Within DFT-r2SCAN, an N vacancy with added H near the interface of Si2N2O on Si(001) (0.2 Å into the Si from interface 1) (remark: one site in one model; the defect moves or rebonds away from this site; this method missed its lab check) is found to have a Si–H separation at charge state 0 of 1.480 Å, a silicon–hydrogen harmonic stretching wavenumber, charge state 0 of 2248 cm⁻¹, an anharmonically corrected Si-H stretching frequency, q = 0 of 2194 cm⁻¹, a Si-D stretch frequency in the harmonic approximation, charge state 0 of 1617 cm⁻¹ and an anharmonically corrected Si-D stretch wavenumber for charge state 0 of 1589 cm⁻¹.